Bi₂InSbTe₆, lead on the bismuth site (site 2 of 2) in a sheet, substitution level 1/4
functional: DFT-PBE
remark: doubtful: it includes the strain energy of another functional's geometry
substitution energy E_sub: 0.26 eV

ZnCd₃O₄ [#215], magnesium on the zinc site, substitution level 1/4
functional: PBE+D3(BJ)
substitution energy E_sub: -2.52 eV

Sb2STe2 [P1], Ge substituting for Sb (site 4 of 6), 1 in 12
functional: PBE+D3
remark: doubtful
substitution energy E_sub: -0.04 eV

CdHg₄Se₄Te [#44], antimony on the mercury site (site 4 of 4), substitution level 1/12
functional: PET-OMat-S (machine-learned potential)
substitution energy E_sub: 0.66 eV

LiH [Fm-3m], Ga substituting for Li, 1 in 27
functional: AM05
remark: doubtful: it includes the strain energy of another functional's geometry
substitution energy E_sub: 3.09 eV

ZrSnS4 [P2/m], Br substituting for S (next to 2 Sn and 1 Zr), 1 in 16
functional: PET-OMAD-S+D3(BJ) (machine-learned potential)
substitution energy E_sub: -0.66 eV

CuAl₃ [#164], cadmium on the aluminum site (next to 9 Al and 3 Cu), substitution level 1/27
functional: PET-OMat-S (machine-learned potential)
substitution energy E_sub: 0.59 eV

AuAgTe4 [P2/c], Br substituting for Te (3-fold site), 1 in 16
functional: DFT (LDA)
remark: doubtful: it includes the strain energy of another functional's geometry
substitution energy E_sub: -0.56 eV

Sc₂InN₃ [#164], oxygen on the nitrogen site (next to 3 In and 3 Sc), substitution level 1/12
functional: DFT-PBEsol
remark: doubtful: it includes the strain energy of another functional's geometry
substitution energy E_sub: -2.35 eV

TaNbMo₄P₆ [#8], sulfur on the phosphorus site (site 2 of 3), substitution level 1/12
functional: DFT-PBEsol
substitution energy E_sub: 0.27 eV

Cd₅ZnSeTe₅ [#156], arsenic on the tellurium site (site 4 of 5), substitution level 1/15
functional: SevenNet-l3i5 (machine-learned potential)
substitution energy E_sub: 0.97 eV

chalcopyrite CuInS2 [I-42d], Te substituting for S, 1 in 16
functional: DFT-PBEsol
substitution energy E_sub: 0.90 eV

CdHg3Se4 [P-42m], Ga substituting for Hg (site 2 of 2), under -0.5% of biaxial strain in the (001) plane, 1 in 12
functional: DFT (LDA)
remark: doubtful: it includes the strain energy of another functional's geometry
substitution energy E_sub: -0.36 eV

CoNi₃Si₈ [#47], copper on the nickel site (site 2 of 2), substitution level 1/6
functional: PET-OMat-S (machine-learned potential)
substitution energy E_sub: 1.70 eV

InGa₂N₃ [#156], cadmium on the indium site (site 2 of 2), substitution level 1/6
functional: PET-OMAD-S (machine-learned potential)
substitution energy E_sub: 1.71 eV

CuPt-ordered In₂PAs, lead on the indium site (next to 3 As and 1 P), substitution level 1/14
functional: DFT-r2SCAN
remark: doubtful
substitution energy E_sub: 1.37 eV

alpha-Si₃N₄, carbon on the nitrogen site (site 4 of 4), substitution level 1/16
functional: vdW-DF2
remark: doubtful: it includes the strain energy of another functional's geometry
substitution energy E_sub: 3.41 eV

hexagonal Laves phase YOs₂, hafnium on the yttrium site, substitution level 1/12
functional: MACE-MPA-0 (machine-learned potential)
substitution energy E_sub: -0.14 eV

NaCl-type LuSe, yttrium on the lutetium site, substitution level 1/16
functional: DFT-PBE
remark: doubtful
substitution energy E_sub: -0.41 eV

CdZnSeTe [#160], antimony on the zinc site, substitution level 1/7
functional: DFT-r2SCAN
remark: doubtful
substitution energy E_sub: 3.03 eV

Zr₃GeO₈ [#121], vanadium on the zirconium site (8-fold site), substitution level 1/6
functional: DFT-PBEsol
remark: doubtful
substitution energy E_sub: 5.08 eV

Zr₂Sn₂S₃Se₅ [#1], bromine on the selenium site (site 4 of 5), substitution level 1/10
functional: PBE+D3(BJ)
substitution energy E_sub: -0.47 eV

zincblende SiGe [#216], antimony on the germanium site, substitution level 1/16
functional: PET-OMat-S (machine-learned potential)
substitution energy E_sub: 0.74 eV

Ge₃Si [#31], gallium on the silicon site, substitution level 1/8
functional: PET-OMAD-S (machine-learned potential)
substitution energy E_sub: 0.02 eV